DFT results

According to r²SCAN+rVV10, the band of the antisymmetric C-H stretch of CH3 bonded to Si (6 modes per cell) at the reacting site after the step Si-H* + SiMe3(NMe2) → Si-SiMe3* + HNMe2 on Si(110):H with one H on every atop site (simulation cell of 1.3 nm²) (remark: the product may have lower forms) has an intensity-weighted band centre (harmonic) of 3097 cm-1, an anharmonic frequency (Morse estimate) of 2970 cm-1 and a ν̃_harm with H replaced by ²H of 2289 cm-1.
At the rev-vdW-DF2 level, the band of the scissor of NH2 bonded to Hf and Si (one mode per cell) at the reacting site after the step N-H* + Hf(NEtMe)4 → N-Hf(NEtMe)3* + HNEtMe on α-cristobalite SiO2(101) with a surface NH2 density of 4.9 nm⁻² (simulation cell of 1.6 nm²) (remark: such values missed their lab check in r2SCAN+rVV10; one of several forms of this termination; the product may have lower forms) shows a harmonic frequency ω of 1562 cm-1.